## CsZnCoF6 in Imma
PBE+U results
lattice parameter a: 7.332 angstrom
cell length b: 7.517 angstrom
c-axis lattice parameter: 10.56 angstrom